Computed values

Task: estimate the PBEsol result for the neutral Ge_Si defect in Sn3SiGe4 in P3m1, no. 156 (32-atom supercell, elemental reference states) (remark: doubtful).
Answer: formation energy -0.16 eV

Task: estimate the PET-OMat-S (machine-learned potential) result for a neutral Br vacancy in rock-salt AgBr in Fm-3m (32-atom cell, Ag-rich).
Answer: formation energy 1.37 eV

Q: What does PBE give for the neutral V_Sc defect in AgScS2 in R3m, no. 160 (28-atom supercell, elemental reference states)?
A: The formation energy is 7.43 eV.

Q: What does SevenNet-l3i5 (machine-learned potential) give for the neutral V_Ba defect (site 2 of 2) in RbKBa6 in P-6m2, no. 187 (24-atom supercell, elemental reference states)?
A: The formation energy is 0.08 eV.